First-principles data

HfFeIr2Co2AlGa [P-4m2], 1 + 1 superlattice
functional: r2SCAN meta-GGA
DOS within ~0.4 eV of EF: 0.196 states/eV per atom
electron spin polarization in an energy window around EF: 80.51 %
maximum atom-resolved spin moment: 3.214 μ_B

MgSnPAs [#9]
functional: PET-MAD-S 1.6+D3(BJ) (machine-learned potential)
volume: 26.0 Å3/atom